Simulation summary

Q: What does r2SCAN+rVV10 give for Zn$_{2}$K$_{2}$Se$_{3}$ (space group C2/c, #15)?
A: The formation enthalpy is -1.09 eV atom⁻¹.

Q: What does r²SCAN give for Pd$_{2}$Ti (space group I4/mmm, #139)?
A: The formation enthalpy is -0.65 eV atom⁻¹.

Q: What does r²SCAN give for LaY (space group P63/mmc)?
A: The formation enthalpy is 0.02 eV atom⁻¹.

Q: What does r²SCAN give for marcasite-type ruthenium diphosphide (space group Pnnm, #58)?
A: The formation enthalpy is -0.69 eV atom⁻¹.

Task: estimate the r²SCAN result for Ni$_{6}$Pr$_{12}$Ge (space group Im-3, #204).
Answer: formation enthalpy -0.25 eV atom⁻¹

Task: estimate the r²SCAN result for ReW$_{3}$ (space group Pm-3n, #223).
Answer: formation enthalpy 0.03 eV atom⁻¹

Task: estimate the HSE06+D3 result for Sn$_{2}$BaCl$_{6}$ (space group C2/m, #12).
Answer: formation enthalpy -1.70 eV atom⁻¹

Q: What does HSE06 give for Ir$_{3}$Sr$_{2}$O$_{8}$ (space group R-3m, #166)?
A: The formation enthalpy is -1.47 eV atom⁻¹.

Task: estimate the r²SCAN result for ZrCuSn2 (space group P4/nmm).
Answer: formation enthalpy -0.33 eV atom⁻¹

Q: What does r²SCAN give for MgCu4Sn-type Ni$_{4}$MgGd?
A: The formation enthalpy is -0.31 eV atom⁻¹.

Task: estimate the r2SCAN+rVV10 result for Rb$_{2}$Te$_{2}$ (space group Pbam, #55).
Answer: formation enthalpy -1.03 eV atom⁻¹

Q: What does r²SCAN give for cubic Ag2O (space group Pn-3m) (no spin)?
A: The formation enthalpy is -0.15 eV atom⁻¹.
Measurements on Ag2O (cubic, Pn-3m) find a formation enthalpy of -31 kJ/mol (298 K).

Task: estimate the r²SCAN result for Cu$_{2}$CaSiSe$_{2}$S$_{2}$ (space group C2, #5).
Answer: formation enthalpy -0.90 eV atom⁻¹

Q: What does r2SCAN+rVV10 give for GeSbTe$_{2}$Se (space group Cmc2$_{1}$, #36)?
A: The formation enthalpy is -0.11 eV atom⁻¹.

Task: estimate the r2SCAN+U result for Cu$_{3}$Sr$_{2}$O$_{5}$ (space group Cmmm, #65).
Answer: formation enthalpy -1.75 eV atom⁻¹

Q: What does r2SCANh give for In$_{31}$SiN$_{32}$ (space group Pm-3m, #221)?
A: The formation enthalpy is 0.08 eV atom⁻¹.